With r²SCAN, we obtain for ZnO:V (P63mc, [V] = 2.6×10²¹ cm⁻³, 6.25% of Zn sites) (neutral dopants in a periodic supercell, undoped r2SCAN lattice parameters, without SOC) (remark: the same calculation in HSE06 missed its lab check) a m_opt,∥c (undoped host, RBA, matched electron concentration) of 0.570 m_0 and a m_opt,⊥c (undoped host, RBA, matched electron concentration) of 0.592 m_0.